Simulation summary

ordered Ba0.5Sr0.5NiO3 [No. 225] / GGA-PBEsol (remark: doubtful) / bulk modulus 156 GPa
AgNi5 [No. 123] / EAM (force field) / isotropic shear modulus μ (Hill approximation) 52.90 GPa / isotropic Young's modulus in the Voigt–Reuss–Hill (VRH) scheme 140.0 GPa / C11 227.8 GPa / C12 61.11 GPa / C13 111.7 GPa / C33 166.1 GPa
LaSi2NbO8 [No. 119] / GGA-PBEsol / ΔHf -2.90 eV/atom
Ba3SSe2 [Immm] / PBEsol+D3(BJ) / calculated minimum direct band gap 2.240 eV
CsNaCdS2 [P3m1] / r²SCAN / atomic volume 28.6 Å³ per atom
Sc2BaO2 [No. 139] / MACE-MPA-0 (machine-learned potential) / ΔHf -2.32 eV/atom
ordered Ga0.6Al0.4P0.8As0.2 [No. 160] / r2SCAN+D4 / hole effective mass (harmonic mean over directions) 0.296 m0
SrRhSn [P4/nmm], +1% uniaxial strain along [110] / r²SCAN / cell length a 4.566 Å / lattice parameter c 7.468 Å / D_calc 6.597 g/cm3 / average nearest-neighbor distance 2.879 Å / minimum first-shell distance around Sr 3.270 Å / largest Sr–ligand distance in the first coordination shell 3.378 Å